First-principles data

HSE run on RhAg2F8 (No. 12), (100)-oriented surface, 4.8 Å thick film finished: net magnetic moment μ = 0.3 μ_B/atom
r²SCAN run on Cs2CaMnF6 (No. 225), neutral missing Cs atom (v_Cs), 30-site supercell, all Δμ = 0 relative to the elemental phases finished: defect formation energy = 4.1 eV
r²SCAN run on full-Heusler Ba2AuSb, neutral Au antisite on the Sb site (Au_Sb), supercell of 32 atoms finished: average outward displacement of the defect's nearest neighbors = -0.022 Å, maximum atomic displacement in the host lattice = 0.184 Å
GAM run on ZrTi2SnS8 (No. 156), neutral missing Ti atom (v_Ti) (site 2 of 2), 36-site supercell, all Δμ = 0 relative to the elemental phases (remark: doubtful: it includes the strain energy of another functional's geometry) finished: defect formation energy = 2.7 eV
PBEsol+SOC run on Na2AgTlF6 (R3), neutral Na vacancy (site 2 of 2), 30-atom cell finished: net μ_spin per cell = 0.984 μ_B, maximum site-projected spin moment = 0.426 μ_B, max. abs. orbital moment on a single atom = 0.126 μ_B
HSE run on Ge3Sb2Se2Te4 (No. 8), neutral Sb antisite on the Se site (Sb_Se) (site 1 of 2), 33-site supercell, all Δμ = 0 relative to the elemental phases (remark: doubtful: it includes the strain energy of another functional's geometry) finished: defect formation energy = 0.7 eV
HSE run on Ca2Ag4ZnAl3 (P-4m2), Pb substituting for Ag (site 3 of 3), 1 in 16 finished: ΔE_sub = -0.2 eV
GGA-PBEsol run on Cs2ClF (No. 123) finished: V/N = 35 A^3/atom
r2SCAN+rVV10 run on ordered In0.125Al0.875As (No. 25), neutral missing As atom (v_As) (site 5 of 6), supercell of 32 atoms finished: maximum site-projected spin moment = 0.089 μ_B
SevenNet-0 (machine-learned potential) run on copper germanide (Cu3Ge) (No. 194) finished: heat of formation = 0.0 eV per atom
r²SCAN run on ordered MgGeSb0.5AsP0.5 (No. 5) finished: V/N = 25 A^3/atom
HSE run on SrHOCl (P63mc), (11-20) surface, 6.2 Å film finished: valence band maximum below the vacuum level = 6.8 eV
r²SCAN run on V3S2, sheet finished: lattice constant a = 3.090 Å, vertical height h between the lowest and highest atoms = 4.897 Å
r²SCAN run on Hf6PdSb (Pm-3) finished: calculated bandgap = 0.0 eV
LDA run on Ga6As4PSb (No. 1) (remark: doubtful: it includes the strain energy of another functional's geometry) finished: mixing energy relative to Ga6P5Sb and Ga6As5Sb in the Cm structure = 8.140 meV atom⁻¹
vdW-DF2 run on β-iron disilicide, W atom occupying a Fe lattice site (W_Fe) (site 2 of 2), substituted fraction x = 1/8 finished: ΔE_sub = 2.0 eV
HSE run on Eu2CN2Cl2 (No. 12), (010)-oriented surface, 10.3 Å thick film finished: calculated bandgap = 2.4 eV
r²SCAN run on CrB-type yttrium monosilicide, (001)-oriented surface, 5.7 Å thick film finished: calculated bandgap = 0.0 eV [experimental value: bulk YSi (Cmcm): band gap = 0 eV (metallic, no gap)]
r²SCAN run on CdHg2Zn5S8 (P3m1), Cl substituting for S (site 5 of 8), 1 in 24 finished: ΔE_sub = 1.0 eV
r²SCAN run on PdAu3Al (No. 12), (110)-oriented surface, 11.4 Å thick film finished: calculated bandgap = 0.0 eV
vdW-DF run on PbO (Pnma) (remark: doubtful) finished: electron effective mass = 0.32 mₑ
PBEsol+DMFT run on FeNi4 (No. 87) finished: calculated bandgap = 0.0 eV
rev-vdW-DF2 run on Rb3LuF6 (No. 12), (010)-oriented surface, 13.1 Å thick film (remark: doubtful: it includes the strain energy of another functional's geometry) finished: surface formation energy = 0.3 J m⁻²
GGA-PBEsol run on LaScCu4 (No. 191), (10-10)-oriented surface, 11.0 Å thick film finished: mean density of states in a window of roughly ±0.2 eV centred on EF = 0.778 states/eV per atom